Calculated properties

HSE06 gives antifluorite Li2Se (space group Fm-3m) a net magnetic moment μ of 0.00 Bohr magnetons per atom.

r2SCAN+rVV10 predicts that Hg$_{3}$Li$_{3}$Na$_{2}$ (space group P6$_{3}$/mcm) has an enthalpy of formation of -0.18 eV atom⁻¹.

r2SCAN, for the best-conducting or the mean polarisation predicts that ZnLi$_{2}$Ge$_{3}$ (space group P3m1) has a lowest plasmon resonance energy (max-conductivity or avg. polarization) of 15.25 eV.

r2SCAN+rVV10 predicts that NbBa$_{2}$O$_{4}$ (space group I4/mmm) has a transparency bandwidth above the lowest plasmon energy of 2.42 eV, a width of the hyperbolic energy window of 0.42 eV, a C* of 13, a lightness in CIE L*a*b* colour space of 30, a colour coordinate a* of 0.00 and a b* (yellowness/blueness) of -13.

r2SCAN gives Li$_{2}$CsCl$_{3}$ (space group Imm2) a largest squared coupling factor of the longitudinal thickness mode of 18.6 %, a piezoelectric charge coefficient d$_{33}$ along the direction of its maximum of 45.2 pC/N, a highest longitudinal piezoelectric stress constant of 0.58 C/m², a largest thin-film transverse piezoelectric coefficient e31,f of 0.48 C/m², a largest g$_{33}$ over all crystal orientations of 517.8 mV m/N and a (e$_{31}$,f²/ε)_max of 3.1 GPa.

r2SCAN+U gives MnNi$_{2}$ZnO$_{6}$ (space group R3) an enthalpy of formation of -1.38 eV atom⁻¹.

r2SCAN predicts that GaGeP (space group Pmn2$_{1}$) has an atomic volume of 21.1 Å³/atom.

PBEsol predicts that Sn$_{2}$RhBaSb (space group I4mm) has an atomic volume of 26.0 Å³/atom.

r2SCAN gives Ga6S7 (space group P-3m1) an atomic volume of 22.0 Å³/atom.

r2SCAN+rVV10, from the optical spectrum gives Nb2Se (space group P4/nmm) a conduction-electron plasma energy of 2.97 eV.

r2SCAN+rVV10 gives Pb$_{2}$AgSbTe$_{4}$ (space group Cmmm) an atomic volume of 31.1 Å³/atom.

r2SCAN+rVV10 gives RbPN$_{2}$ (space group I$\bar{4}$2d) an enthalpy of formation of -0.71 eV atom⁻¹.

r2SCAN, of the electrons alone, at long wavelengths gives AuAgS (space group Fddd) an optical refractive index of 3.004 and an optical anisotropy Δn of 0.141.

r2SCAN gives ZnNiLiGe (space group F$\bar{4}$3m) an atomic volume of 12.3 Å³/atom.

r2SCAN gives Os$_{3}$NiLi$_{2}$Si$_{2}$ (space group P$\bar{4}$m2) a mass per unit volume of 12.38 g/cc, an energy relative to competing phases of 127 meV/atom, an energy of cohesion of 5.37 eV atom⁻¹ and a density of states at the Fermi energy of 0.61 per eV per atom.

r2SCAN+rVV10 gives Sc2CI2 (space group P-3m1) a net magnetic moment μ of 0.00 Bohr magnetons per atom.

r2SCAN predicts that WCsO$_{3}$F (space group Cm) has an enthalpy of formation of -2.60 eV atom⁻¹.

r2SCAN, for one domain at 0 K gives NbSm$_{3}$O$_{7}$ (space group Ama2) an unsigned longitudinal piezoelectric modulus d in the c direction of 36.0 pC/N.

PBEsol gives Na$_{2}$H$_{2}$O (space group Pm) a net magnetic moment μ of 0.00 Bohr magnetons per atom.

r2SCAN gives KVB2O6 (space group Cm) a calculated smallest direct band-gap energy E$_{g}$,dir of 2.77 eV.

r2SCAN gives VNaO$_{3}$ (space group Pc) a net magnetic moment μ of 0.00 Bohr magnetons per atom.

anisotropic Eliashberg theory in PBEsol gives IrThSi (space group P6$_{3}$/mmc) an anisotropic Eliashberg T$_{c}$ of 10.2 K. Experiment gives IrThSi (tetragonal, I41md) a superconducting temperature of 6.5 K.

HSE06 predicts that Tl$_{3}$OCl (space group Pm$\bar{3}$m) has a net magnetic moment μ of 0.00 Bohr magnetons per atom.

r2SCAN gives MnTi (space group Pm$\bar{3}$m) an enthalpy of formation of -0.12 eV atom⁻¹.